At the HSE06 on r²SCAN geometries level, a Ga atom (bonded to 4 O; 3.66 Å from the defect) at an O vacancy (charge 0; the missing O was bonded to 2 In and 1 Ga; nearest metals In at 1.4 Å, Ga at 1.7 Å, In at 2.2 Å, Ga at 3.7 Å and Ga at 3.7 Å) in a-InGaZnO4 (remark: such values missed their lab check; a learned potential made the glass) shows a gallium-71 quadrupolar coupling C_Q of 10.7 MHz.